DFT results

rigid-ion Morse (force field) run on strontium calcium zirconium oxide SrCaZr2O6 (space group Imm2) finished: θD^el = 589.3 K